Simulation summary

Compound, Space group, System, Theory, Remark, Result, lab value
AlGeP, P3m1, lattice fixed to that of AlSiP, DFT (r2SCAN), -, avg. NN distance r_NN 2.350 Å; avg. NN distance at the Ge site (4 neighbors) 2.391 Å, -
Li4Zn4AsP3, Cm, -, vdW-DF2, -, formation energy from the elements -0.54 eV per atom, -
gold aluminum sulfide (AuAlS₂), C2/c, "(001) biaxial strain, ε = +1.5%", DFT (r2SCAN), -, "lowest optical phonon frequency at Γ (imaginary shown as negative) 55.35 1/cm; orientationally averaged electronic relative permittivity ε_r,∞ 7.689; n_∞ (orientational average) 2.773", -
BiSb₃S₄Te₂, Pm, -, r2SCAN+D3(BJ), -, volume per atom 27.9 Å³ per atom, -
hafnium copper germanide (Hf₂CuGe), P4/mmm, -, MACE-MPA-0 (machine-learned potential), without LO-TO splitting, top zone-centre optical mode 203 1/cm, -
CaGe₃S₄, Pm, "(010) biaxial strain, ε = -1.2%", rVV10, -, length of lattice vector a 4.032 Å; b 3.917 Å; c lattice constant 11.19 Å; D_calc 3.631 g/cm3; avg. NN distance r_NN 2.568 Å; shortest Ge nearest-neighbour distance 2.497 Å, -
titanium tantalum germanide (TiTaGe₂), Pmmm, -, PET-OMAD-S (machine-learned potential), -, volume per atom 15.9 Å³ per atom, -
Ag2GeCdCl6, R3, -, MS1, -, volume per atom 24.9 Å³ per atom, -
Ti₂PdAu intermetallic, Fm3̄m, -, DFT (r2SCAN), -, D(E) averaged from about 0.2 eV below to about 0.2 eV above E_F 1.569 states/eV per atom; ⟨v_F⟩ 2.869 10⁵ m/s, -
KLiCdTe2, P3m1, -, TM, -, electron effective mass 0.15 m₀, -
cubic barium fluoride, Fm3̄m, "(001) biaxial strain, ε = -2%", DFT (PBEsol), -, calculated E_g^dir 6.992 eV, "unstrained BaF2 (fluorite, Fm-3m): smallest direct gap = 11.0 eV (single crystal, Γ15-Γ1 interband transition, above exciton peak, reflection spectra)"
francium potassium hydride (Fr₂KH₃), I4/mmm, -, DFT (PBEsol), -, elastic tensor component C13 2.44 GPa; elastic tensor component C33 27.94 GPa; elastic tensor component C44 6.60 GPa; Poisson's ratio (Voigt–Reuss–Hill average) 0.177; polycrystalline longitudinal elastic wave velocity v_l 2.146 km s⁻¹; transverse acoustic velocity v_T in polycrystalline form 1.344 km s⁻¹, -
InLaYAl intermetallic, F4̄3m, -, DFT (PBEsol), -, lowest optical phonon frequency at Γ (imaginary shown as negative) 127.1 1/cm, -
LuZr₄ intermetallic, I4/m, lattice fixed to that of ScZr₄, DFT (PBEsol), -, resistivity ρ at 300 K 50.5 μΩ·cm, -
Ga₃BNSb₃, Cm, -, DFT (r2SCAN), -, formation energy from the elements 0.12 eV per atom, -
BaZnInGa2, Imm2, -, DFT-LDA, -, volume per atom 22.2 Å³ per atom, -